With LAK, we obtain for CaPdPb (Pnma) (geometry optimized at the r²SCAN level, axis convention b < a < c) a ballistic-limit conductance per cross-sectional area, current crossing the (111) plane of 0.372 ×10¹⁵ S/m². With hybrid DFT (HSE06), we obtain for ZrCd (P4/nmm) (structure optimized with r2SCAN) a ballistic-limit conductance per cross-sectional area, current crossing the (001) plane of 0.341 ×10¹⁵ S/m², a ballistic-limit conductance per cross-sectional area, current crossing the (100) plane of 0.580 ×10¹⁵ S/m², a ballistic-limit conductance per cross-sectional area, current crossing the (110) plane of 0.625 ×10¹⁵ S/m², a ballistic-limit conductance per cross-sectional area, current crossing the (101) plane of 0.571 ×10¹⁵ S/m² and a ballistic-limit conductance per cross-sectional area, current crossing the (111) plane of 0.621 ×10¹⁵ S/m². With LAK, we obtain for LuNiGe3 (Cmmm) (r2SCAN structure, axes c < a < b) a ballistic-limit conductance per cross-sectional area, current crossing the (001) plane of 0.428 ×10¹⁵ S/m², a ballistic-limit conductance per cross-sectional area, current crossing the (100) plane of 0.449 ×10¹⁵ S/m², a ballistic-limit conductance per cross-sectional area, current crossing the (010) plane of 0.196 ×10¹⁵ S/m², a ballistic-limit conductance per cross-sectional area, current crossing the (110) plane of 0.442 ×10¹⁵ S/m², a ballistic-limit conductance per cross-sectional area, current crossing the (101) plane of 0.407 ×10¹⁵ S/m² and a ballistic-limit conductance per cross-sectional area, current crossing the (011) plane of 0.422 ×10¹⁵ S/m². With hybrid DFT (HSE06), we obtain for CrB-type YSi (Cmcm) (r2SCAN structure, axes c < a < b) a ballistic-limit conductance per cross-sectional area, current crossing the (111) plane of 0.519 ×10¹⁵ S/m². With DFT (r2SCAN), we obtain for 1T-TiTe2 (P-3m1) (r2SCAN structure) (remark: without dispersion, so weakly bound layers or chains may lie too far apart; the lattice has imaginary phonons at 295 K in one or more functionals) a ballistic-limit conductance per cross-sectional area, current crossing the (0001) plane of 0.0710 ×10¹⁵ S/m², a ballistic-limit conductance per cross-sectional area, current crossing the (10-10) plane of 0.234 ×10¹⁵ S/m², a ballistic-limit conductance per cross-sectional area, current crossing the (11-20) plane of 0.238 ×10¹⁵ S/m² and a ballistic-limit conductance per cross-sectional area, current crossing the (10-11) plane of 0.216 ×10¹⁵ S/m². With LAK, we obtain for Ba3Ge5 (Cmcm) (geometry optimized at the r²SCAN level, axis convention b < a < c) a ballistic-limit conductance per cross-sectional area, current crossing the (001) plane of 0.211 ×10¹⁵ S/m², a ballistic-limit conductance per cross-sectional area, current crossing the (100) plane of 0.183 ×10¹⁵ S/m², a ballistic-limit conductance per cross-sectional area, current crossing the (010) plane of 0.180 ×10¹⁵ S/m², a ballistic-limit conductance per cross-sectional area, current crossing the (110) plane of 0.196 ×10¹⁵ S/m², a ballistic-limit conductance per cross-sectional area, current crossing the (101) plane of 0.209 ×10¹⁵ S/m² and a ballistic-limit conductance per cross-sectional area, current crossing the (011) plane of 0.206 ×10¹⁵ S/m². Calculations on ScPdSi (Pnma) (geometry optimized at the r²SCAN level, axis convention b < a < c) with r2SCAN+SOC yield a ballistic-limit conductance per cross-sectional area, current crossing the (001) plane of 0.272 ×10¹⁵ S/m², a ballistic-limit conductance per cross-sectional area, current crossing the (100) plane of 0.300 ×10¹⁵ S/m², a ballistic-limit conductance per cross-sectional area, current crossing the (010) plane of 0.612 ×10¹⁵ S/m², a ballistic-limit conductance per cross-sectional area, current crossing the (110) plane of 0.536 ×10¹⁵ S/m², a ballistic-limit conductance per cross-sectional area, current crossing the (101) plane of 0.307 ×10¹⁵ S/m² and a ballistic-limit conductance per cross-sectional area, current crossing the (011) plane of 0.554 ×10¹⁵ S/m². Calculations on Fe2P-type Pd2Ge (structure optimized with r2SCAN) with hybrid DFT (HSE06) yield a ballistic-limit conductance per cross-sectional area, current crossing the (0001) plane of 0.509 ×10¹⁵ S/m², a ballistic-limit conductance per cross-sectional area, current crossing the (10-10) plane of 0.381 ×10¹⁵ S/m², a ballistic-limit conductance per cross-sectional area, current crossing the (11-20) plane of 0.382 ×10¹⁵ S/m² and a ballistic-limit conductance per cross-sectional area, current crossing the (10-11) plane of 0.469 ×10¹⁵ S/m². Calculations on Nb5Sb4 (I4/m) (structure optimized with r2SCAN) with LAK yield a ballistic-limit conductance per cross-sectional area, current crossing the (001) plane of 0.331 ×10¹⁵ S/m², a ballistic-limit conductance per cross-sectional area, current crossing the (100) plane of 0.278 ×10¹⁵ S/m², a ballistic-limit conductance per cross-sectional area, current crossing the (110) plane of 0.257 ×10¹⁵ S/m², a ballistic-limit conductance per cross-sectional area, current crossing the (101) plane of 0.326 ×10¹⁵ S/m² and a ballistic-limit conductance per cross-sectional area, current crossing the (111) plane of 0.322 ×10¹⁵ S/m². Calculations on Zr3Cu4Si2 (P-62m) (structure optimized with r2SCAN) with DFT-PBEsol yield a ballistic-limit conductance per cross-sectional area, current crossing the (0001) plane of 0.226 ×10¹⁵ S/m², a ballistic-limit conductance per cross-sectional area, current crossing the (10-10) plane of 0.226 ×10¹⁵ S/m², a ballistic-limit conductance per cross-sectional area, current crossing the (11-20) plane of 0.224 ×10¹⁵ S/m² and a ballistic-limit conductance per cross-sectional area, current crossing the (10-11) plane of 0.238 ×10¹⁵ S/m². With hybrid DFT (HSE06), we obtain for C14 Laves phase YRe2 (structure optimized with r2SCAN) a ballistic-limit conductance per cross-sectional area, current crossing the (0001) plane of 0.568 ×10¹⁵ S/m², a ballistic-limit conductance per cross-sectional area, current crossing the (10-10) plane of 0.446 ×10¹⁵ S/m², a ballistic-limit conductance per cross-sectional area, current crossing the (11-20) plane of 0.460 ×10¹⁵ S/m² and a ballistic-limit conductance per cross-sectional area, current crossing the (10-11) plane of 0.514 ×10¹⁵ S/m². Calculations on Na3B20 (Cmmm) (r²SCAN geometry, c < a < b setting) with LAK yield a ballistic-limit conductance per cross-sectional area, current crossing the (111) plane of 0.229 ×10¹⁵ S/m². With r2SCAN+SOC, we obtain for RhSb (Pnma) (r2SCAN structure, axes b < a < c) a ballistic-limit conductance per cross-sectional area, current crossing the (111) plane of 0.357 ×10¹⁵ S/m². Calculations on ScNi (Pm-3m) with DFT (r2SCAN) (remark: not checked against measurements) yield a ballistic-limit conductance per cross-sectional area, current crossing the (001) plane of 0.925 ×10¹⁵ S/m², a ballistic-limit conductance per cross-sectional area, current crossing the (110) plane of 1.05 ×10¹⁵ S/m², a ballistic-limit conductance per cross-sectional area, current crossing the (111) plane of 1.11 ×10¹⁵ S/m² and a ⟨G/A⟩ in the ballistic limit, averaged over all plane normals of 1.04 ×10¹⁵ S/m². Calculations on Ta2Be17 (R-3m) (r2SCAN structure) with r2SCAN+SOC yield a ballistic-limit conductance per cross-sectional area, current crossing the (0001) plane of 0.498 ×10¹⁵ S/m², a ballistic-limit conductance per cross-sectional area, current crossing the (10-10) plane of 0.463 ×10¹⁵ S/m², a ballistic-limit conductance per cross-sectional area, current crossing the (11-20) plane of 0.459 ×10¹⁵ S/m² and a ballistic-limit conductance per cross-sectional area, current crossing the (10-11) plane of 0.476 ×10¹⁵ S/m². Calculations on YRhSi (Pnma) (geometry optimized at the r²SCAN level, axis convention b < a < c) with r2SCAN+SOC yield a ballistic-limit conductance per cross-sectional area, current crossing the (111) plane of 0.374 ×10¹⁵ S/m². Calculations on BaCu6As2 (P4/mmm) (r2SCAN structure) with hybrid DFT (HSE06) yield a ballistic-limit conductance per cross-sectional area, current crossing the (001) plane of 0.286 ×10¹⁵ S/m², a ballistic-limit conductance per cross-sectional area, current crossing the (100) plane of 0.331 ×10¹⁵ S/m², a ballistic-limit conductance per cross-sectional area, current crossing the (110) plane of 0.366 ×10¹⁵ S/m², a ballistic-limit conductance per cross-sectional area, current crossing the (101) plane of 0.352 ×10¹⁵ S/m² and a ballistic-limit conductance per cross-sectional area, current crossing the (111) plane of 0.372 ×10¹⁵ S/m². Calculations on TaRuSi (Ima2) (r2SCAN structure, axes c < a < b) with DFT (r2SCAN) yield a ballistic-limit conductance per cross-sectional area, current crossing the (111) plane of 0.311 ×10¹⁵ S/m². With hybrid DFT (HSE06), we obtain for C15 LuNi2 (structure optimized with r2SCAN) a ballistic-limit conductance per cross-sectional area, current crossing the (001) plane of 0.439 ×10¹⁵ S/m², a ballistic-limit conductance per cross-sectional area, current crossing the (110) plane of 0.456 ×10¹⁵ S/m² and a ballistic-limit conductance per cross-sectional area, current crossing the (111) plane of 0.463 ×10¹⁵ S/m². Calculations on MgPd5P (P4/mmm) with TASK (remark: not checked against measurements) yield a ballistic-limit conductance per cross-sectional area, current crossing the (001) plane of 0.454 ×10¹⁵ S/m², a ballistic-limit conductance per cross-sectional area, current crossing the (100) plane of 0.343 ×10¹⁵ S/m², a ballistic-limit conductance per cross-sectional area, current crossing the (110) plane of 0.365 ×10¹⁵ S/m², a ballistic-limit conductance per cross-sectional area, current crossing the (101) plane of 0.411 ×10¹⁵ S/m², a ballistic-limit conductance per cross-sectional area, current crossing the (111) plane of 0.406 ×10¹⁵ S/m² and a ⟨G/A⟩ in the ballistic limit, averaged over all plane normals of 0.415 ×10¹⁵ S/m². With hybrid DFT (HSE06), we obtain for TiPt8 (I4/mmm) (structure optimized with r2SCAN) a ballistic-limit conductance per cross-sectional area, current crossing the (001) plane of 0.997 ×10¹⁵ S/m², a ballistic-limit conductance per cross-sectional area, current crossing the (100) plane of 0.921 ×10¹⁵ S/m², a ballistic-limit conductance per cross-sectional area, current crossing the (110) plane of 0.910 ×10¹⁵ S/m², a ballistic-limit conductance per cross-sectional area, current crossing the (101) plane of 0.998 ×10¹⁵ S/m² and a ballistic-limit conductance per cross-sectional area, current crossing the (111) plane of 0.994 ×10¹⁵ S/m². Calculations on D022 HfGa3 with TASK (remark: not checked against measurements) yield a ballistic-limit conductance per cross-sectional area, current crossing the (001) plane of 0.467 ×10¹⁵ S/m², a ballistic-limit conductance per cross-sectional area, current crossing the (100) plane of 0.527 ×10¹⁵ S/m², a ballistic-limit conductance per cross-sectional area, current crossing the (110) plane of 0.483 ×10¹⁵ S/m², a ballistic-limit conductance per cross-sectional area, current crossing the (101) plane of 0.526 ×10¹⁵ S/m², a ballistic-limit conductance per cross-sectional area, current crossing the (111) plane of 0.486 ×10¹⁵ S/m² and a ⟨G/A⟩ in the ballistic limit, averaged over all plane normals of 0.501 ×10¹⁵ S/m². With hybrid DFT (HSE06), we obtain for D022 Al3Ta (I4/mmm) (structure optimized with r2SCAN) a ballistic-limit conductance per cross-sectional area, current crossing the (001) plane of 0.0974 ×10¹⁵ S/m², a ballistic-limit conductance per cross-sectional area, current crossing the (100) plane of 0.102 ×10¹⁵ S/m², a ballistic-limit conductance per cross-sectional area, current crossing the (110) plane of 0.0997 ×10¹⁵ S/m², a ballistic-limit conductance per cross-sectional area, current crossing the (101) plane of 0.105 ×10¹⁵ S/m² and a ballistic-limit conductance per cross-sectional area, current crossing the (111) plane of 0.102 ×10¹⁵ S/m². Calculations on Y2Al (Pnma) (geometry optimized at the r²SCAN level, axis convention b < a < c) with DFT-PBEsol yield a ballistic-limit conductance per cross-sectional area, current crossing the (111) plane of 0.297 ×10¹⁵ S/m².